DFT results

Mn2Fe4Ni [R-3m], (11-20) surface, film thickness 6.0 Å / DFT-PBEsol (remark: doubtful) / mean distance to the nearest neighbour 2.369 Å / distance between the film's outermost nuclei 4.950 Å / shortest distance between two atoms 2.320 Å
pyrochlore Ca2Ru2O7 / TM / density of states within about 0.4 eV of the Fermi level 0.674 states/eV per atom
Nb12CuPb3 [Fm-3] / DFT-r2SCAN / density of states within about 0.4 eV of the Fermi level 1.209 states/eV per atom / energy of mixing from Nb3Cu and Nb3Pb in the Pm-3n structure 33.96 meV/atom
Cu2Ru3O8 [C2/m], (100) surface, 14.1 Å film / DFT-PBEsol / net moment 0.09 μB per atom
Pt5SSe5Te4 [P3m1], P substituting for Se (site 2 of 5), 1 in 15 / r2SCAN+D3(BJ) / density of states within about 0.4 eV of the Fermi level 0.273 states/eV per atom
TiNi2 [P6_3/mmc] / PET-OMat-S (machine-learned potential) (remark: without LO-TO splitting) / top optical phonon 397 cm⁻¹
Zr4C2TeSe [P-6m2] / MACE-MPA-0 (machine-learned potential) / volume 17.4 Å³ per atom
Ti4WRu3 [P4/mmm] / PET-MAD-S 1.6 (machine-learned potential) (remark: without LO-TO splitting) / top optical phonon 352 cm⁻¹
ScZrRuCo [P4mm], hafnium-for-scandium substitution, 1 out of 8 / DFT-r2SCAN / density of states within about 0.4 eV of the Fermi level 0.403 states/eV per atom / spin polarisation near the Fermi level 31.71 % / net spin moment of the cell 3.893 μB / largest spin moment on one atom 1.283 μB
melilite-type Sr2CuSi2O7 / MACE-MPA-0 (machine-learned potential) / elastic constant C44 30.95 GPa / Poisson's ratio (Hill average) 0.315 / longitudinal speed of sound in a polycrystal 5.856 km/s / transverse speed of sound in a polycrystal 3.045 km/s / elastic Debye temperature 417.1 K
LaAu6 [C2/c] / SevenNet-0 (machine-learned potential) / volume 20.7 Å³ per atom
CrFe4Rh [F-43m] / PBEsol+DMFT / largest lasting moment of a d shell in the paramagnet 1.431 μB / largest instantaneous moment of a d shell 2.636 μB